Computed values

| compound | symmetry | case | functional | remark | result | experimental value |
|---|---|---|---|---|---|---|
| LiPdGa2 | Fm-3m, No. 225 | - | r²SCAN | - | bulk elastic modulus 101 GPa | - |
| InHf3N2 | P63/mmc, No. 194 | neutral vacancy on the indium sublattice | r²SCAN | - | M_tot(with vacancy) − M_tot(pristine) 0.00 Bohr magnetons | - |
| BiCu4Rh3(SO4)8 | C2/m, No. 12 | - | HSE06 | - | E_f -1.15 eV/atom | - |
| Ca2LaSnN | P4/mmm, No. 123 | - | r²SCAN | - | E_f -1.16 eV/atom | - |
| Ti3Ru4Si(01-18) slab | R-3m, No. 166 | - | the study of adsorption in HSE06+D4 (starting from r2SCAN's structures) | - | energy of adsorption of CO from the D4-corrected HSE06 hybrid functional -2.70 eV | - |
| V6AlSn | Pm-3, No. 200 | - | r²SCAN | - | magnetic moment 0.00 Bohr magnetons per atom | - |
| BaGdO2 | R-3m | interstitial Ar | r²SCAN | with one O atom pushed out of its site | volume occupied by a single inserted Ar atom 38.5 Å3 | - |
| Zr8O2N3 | R-3m, No. 166 | - | r²SCAN | - | magnetic moment 0.00 Bohr magnetons per atom | - |
| TaFePd6 | P4/mmm, No. 123 | - | r²SCAN | - | maximum atomic magnetic moment μ_max 3.60 Bohr magnetons; magnetization 0.00 T; abs(P(EF)) 0.00 %; energy of the lowest non-ferromagnetic order relative to the ferromagnetic state -42 meV per magnetic atom | - |
| Li3Ca3In8 | Immm, No. 71 | - | r2SCAN+rVV10 | - | ⟨γ⟩_Wulff 0.845 J m-2; relative area of the most exposed facet family in the Wulff construction 26 %; flatness of the equilibrium crystal shape 1.03; equilibrium crystal shape (ECS) elongation 1.06; degree of sphericity of the equilibrium crystal habit 0.96; 5 nm particle formation energy -0.289 eV/atom | - |
| pilsenite (Bi4Te3) | R-3m | - | vdW-DF-cx | - | E_f -0.17 eV/atom | - |
| SrZn2P2(11-20) slab | P-3m1, No. 164 | - | the study of adsorption in HSE06 (starting from r2SCAN's structures) | - | E_ads(O) from HSE06 0.28 eV; E_ads(S) from HSE06 -0.75 eV; E_ads(O) − E_ads(S) (HSE06) 1.032 eV | - |
| KCa26O27 | Fm-3m, No. 225 | - | r2SCAN0 | - | E_f -3.08 eV/atom | - |
| Ho2Os2Al | Immm | - | r²SCAN | - | Young's modulus (Y) 108 GPa | - |
| ZnAl2GeN4 | I-42m | - | r2SCAN+rVV10 | - | volume 10.8 Å³ per atom | - |
| anhydrite (CaSO4) | Cmcm | - | r2SCAN0 | - | theoretical bandgap energy 9.40 eV | - |
| SmPO4(10-10) slab | P6422, No. 181 | - | r2SCAN+rVV10 | 4f levels left out | χ (semilocal DFT) 1.95 eV; ionization potential (semilocal DFT) 7.88 eV | - |
| CsCuZrSe3 | Cmcm, No. 63 | - | HSE06 | - | theoretical minimum direct band gap 1.03 eV; theoretical band gap including spin-orbit coupling 0.98 eV | - |
| Ra4Sn4O11 | Amm2, No. 38 | - | r²SCAN | - | volume 16.0 Å³ per atom | - |
| BaYCuS3(130) slab | Cmcm, No. 63 | - | r²SCAN | - | surface energy per unit area 0.50 J m-2 | - |
| Ca6Cd2O | C2/m, No. 12 | - | r2SCAN+rVV10 | - | equilibrium crystal shape (ECS) elongation 1.03; flatness of the equilibrium crystal shape 1.01; relative area of the most exposed facet family in the Wulff construction 22 %; ⟨γ⟩_Wulff 0.697 J m-2; 5 nm particle formation energy -0.699 eV/atom; degree of sphericity of the equilibrium crystal habit 0.96 | - |
| SrCaSn | Pnma, No. 62 | - | r²SCAN | - | m*_DOS,e 0.38 m_e; valence-band DOS effective mass 1.00 m_e; ⟨mh*⟩ (r²SCAN) 0.54 m_e; closest approach in energy of the next band to the lowest conduction band in the vicinity of the CBM 0.69 eV; lightest principal electron mass 0.11 m_e; m*e along the heaviest axis 0.80 m_e | - |
| Ga2S3 | P-3m1, No. 164 | - | HSE06 | - | theoretical bandgap energy 1.01 eV | Ga2S3 (Cc): band gap = 3.2 eV |
| Ca2V2O7 | C2/m, No. 12 | - | r2SCAN+U | - | bulk elastic modulus 79 GPa | - |
| Ni2Te3O8(110) slab | C2/c, No. 15 | - | the study of adsorption in HSE06 (starting from r2SCAN's structures) | - | E_ads of CO (HSE06) -0.33 eV | - |
| Ca2Al3Ge | Cm, No. 8 | - | r²SCAN | - | shear elastic modulus 33 GPa; Young's modulus (Y) 83 GPa | - |
| Na2ReO3 | P63/mcm, No. 193 | - | r²SCAN | - | shear elastic modulus 36 GPa; Young's modulus (Y) 90 GPa | - |
| Ni2Co3O8 | C2/m, No. 12 | - | r²SCAN | - | volumetric mass density 5.85 g/cm^3; energy above the convex hull of competing phases 27 meV/atom; cohesive energy per atom 4.71 eV/atom; DOS at EF 0.19 per eV per atom | - |
| ScTaRu2 | Fm-3m | (331) surface | r2SCAN+rVV10 | - | work function Φ 4.01 eV | - |
| Zr3C2 | R-3m, No. 166 | interstitial beryllium atom | r²SCAN | - | Eb of one added Be atom -0.42 eV; volume occupied by a single inserted Be atom 7.6 Å3; difference in total cell magnetic moment (with minus without one interstitial Be atom) 0.00 Bohr magnetons | - |
| LiHoGe | P-62m, No. 189 | - | r²SCAN | - | volumetric mass density 6.78 g/cm^3; energy above the convex hull of competing phases -87 meV/atom; DOS at EF 0.04 per eV per atom | - |
| Er3NiCu2Al3 | P-62m, No. 189 | - | r2SCAN, from the Fermi surface | - | mean intraband plasma frequency 4.05 eV | - |